Cs2AgIrCl6 (space group P-3m1) / PET-OMat-S (machine-learned potential) (remark: without LO-TO splitting) / highest Γ-point phonon frequency 296 cm^-1
ordered CdGe₀.₅Si₀.₅Sb₂ (space group I-4), at 3 GPa / DFT-PBEsol (remark: without LO-TO splitting) / highest Γ-point phonon frequency 346 cm^-1
Ga4 N1 P3 (space group Pmm2) / DFT-HSE06 (remark: without LO-TO splitting) / highest Γ-point phonon frequency 567 cm^-1
CuAl (space group P6/mmm), on the lattice of NiAl / DFT-r2SCAN (remark: without LO-TO splitting) / highest Γ-point phonon frequency 429 cm^-1
Sc3Ni2Zn (space group P4/mmm), +2.4% biaxial strain in the (100) plane / DFT-r2SCAN (remark: without LO-TO splitting) / highest Γ-point phonon frequency 262 cm^-1
Cu3 Ni2 Pt1 (space group P3m1) / EAM (force field) (remark: without LO-TO splitting) / highest Γ-point phonon frequency 296 cm^-1
Al3 Ga3 In1 Sb7 (space group R3m) / DFT-PBEsol (remark: without LO-TO splitting) / highest Γ-point phonon frequency 321 cm^-1
Ag1 Ca1 (space group Cmcm), on the lattice of YAg / DFT-PBEsol (remark: without LO-TO splitting) / highest Γ-point phonon frequency 206 cm^-1
ordered Mg₀.₄Hg₀.₆Se₀.₆Te₀.₄ (space group R3m), -3% biaxial strain in the (0001) plane / DFT-PBEsol (remark: without LO-TO splitting) / highest Γ-point phonon frequency 314 cm^-1
InGa4P2Bi3 (space group R3m) / DFT-r2SCAN (remark: without LO-TO splitting) / highest Γ-point phonon frequency 337 cm^-1
Bi1 F6 Tl1 (space group R-3), +1.2% biaxial strain in the (10-10) plane / DFT-PBEsol (remark: without LO-TO splitting) / highest Γ-point phonon frequency 503 cm^-1
Bi1 In2 S6 Sb1 (space group Pmn2₁), +1.5% biaxial strain in the (100) plane, other dimensions held / DFT-PBEsol (remark: without LO-TO splitting) / highest Γ-point phonon frequency 304 cm^-1
ordered K₂Te₀.₅Se₀.₅ (space group P4/mmm) / vdW-DF3-opt2 (remark: without LO-TO splitting) / highest Γ-point phonon frequency 148 cm^-1
Ni2 Ta1 Ti3 (space group Fmm2) / SevenNet-0 (machine-learned potential) (remark: without LO-TO splitting) / highest Γ-point phonon frequency 290 cm^-1
cobalt mononitride (space group F-43m), at 9 GPa / MACE-MPA-0 (machine-learned potential) (remark: without LO-TO splitting) / highest Γ-point phonon frequency 310 cm^-1
Cu1 Ni2 Pd1 Sc4 (space group R-3m), +4.5% shear strain between [0001] and [1-100] / DFT-HSE06 (remark: without LO-TO splitting) / highest Γ-point phonon frequency 276 cm^-1
Ag1 O3 Se1 (space group P2₁/m), +3% biaxial strain in the (001) plane / DFT-r2SCAN (remark: without LO-TO splitting) / highest Γ-point phonon frequency 839 cm^-1
AgPbBr3 (space group Pm), +1.2% biaxial strain in the (001) plane / DFT-r2SCAN (remark: without LO-TO splitting) / highest Γ-point phonon frequency 151 cm^-1
Cs2 In1 Sb1 (space group Amm2) / DFT-PBEsol (remark: without LO-TO splitting) / highest Γ-point phonon frequency 144 cm^-1
O1 Ti6 (space group P-31m), +3.6% uniaxial strain along [0001] / DFT-r2SCAN (remark: without LO-TO splitting) / highest Γ-point phonon frequency 483 cm^-1
P1 Si1 W2 (space group P4mm) / HSEsol (remark: without LO-TO splitting) / highest Γ-point phonon frequency 400 cm^-1
Cd1 Cl6 Ge2 (space group C2/m) / r²SCAN+rVV10 (remark: without LO-TO splitting) / highest Γ-point phonon frequency 260 cm^-1
Cs3AuI2 (space group I4/mmm) / DFT-r2SCAN (remark: without LO-TO splitting) / highest Γ-point phonon frequency 71 cm^-1
isoferroplatinum (FePt₃), +0.8% biaxial strain in the (001) plane / DFT-r2SCAN (remark: not the ground state; without LO-TO splitting) / highest Γ-point phonon frequency 187 cm^-1